First-principles data

formula, case, theory, remark, s-orbital spin population in the atom's PAW sphere [electrons], p contribution to the atom's net spin in its projector augmented-wave (PAW) sphere [electrons], d-projected spin population within the atomic PAW sphere [electrons]
amorphous InGaZnO4, "Zn atom (neighbours O at 1.97, 2.06, 2.07, 2.15 and 2.30 Å; H at 2.00 Å; nearest metal Zn at 2.73 Å; 2.0 Å from the defect) at interstitial H (charge 0; as H on metal; nearest metals Zn at 1.7 Å, Zn at 2.0 Å, Ga at 2.7 Å, Zn at 2.9 Å and In at 3.2 Å)", LAK on r2SCAN geometries, a learned potential made the glass; this form is never the stable one in HSE06, -0.004, 0.001, 0.025